Formula	Space group	Case	Theory	Remark	Result
4H-carborundum	-	beryllium–titanium defect pair (Be_{Si}–Ti_{Si}), hk configuration on Si sites, total magnetic moment 2 μ_B for q = 0 and 1 μ_B for q = -1	DD-r²SCAN	the spin is unsure; such values missed their lab check	Eem^vert (e⁻ capture, initial q = 0) 2.40 eV; vertical photoionization energy for electron emission from charge state -1 3.30 eV; vertical PL energy, valence band hole captured by the defect at q = -1 0.21 eV; vertical excitation energy from the VBM to the defect level, initial charge state 0 1.10 eV
monoclinic hafnium dioxide	P2₁/c	aluminum–aluminum defect pair (Al_{Hf}–Al_{Hf}), spin-polarized, total moment 1 μB at charge state -1 and 0 μB at charge state -2, not the lowest-energy structure but a metastable one at charge state -2	DD-r²SCAN	one charge is never the lowest (negative U); such values missed their lab check	Eem^vert (e⁻ capture, initial q = -1) 2.76 eV; vertical photoionization energy for electron emission from charge state -2 6.10 eV